Calculated properties

## rhombohedral HfTi₂C₂ in R3̄m
PET-MAD-S 1.6 (machine-learned potential) results
E_form: -0.91 eV/atom

## NiPtPb2 in P-3m1
SevenNet-0 (machine-learned potential) results
remark: without LO-TO splitting
highest optical phonon frequency at Γ: 156 cm⁻¹

## trigonal In₂Ga₄P₃Bi₃ in P3m1
PBEsol results
density of states N(E) averaged over approximately E_F ± 0.4 eV: 0.159 states/eV per atom
VRH shear modulus G: 21.57 GPa
aggregate Young's modulus Y (VRH): 56.80 GPa
elastic constant C11: 81.33 GPa
elastic constant C12: 38.46 GPa
elastic constant C13: 32.07 GPa

## Cu3BiSe4 in C2/m
PET-OMAD-S (machine-learned potential) results
remark: without LO-TO splitting
highest optical phonon frequency at Γ: 243 cm⁻¹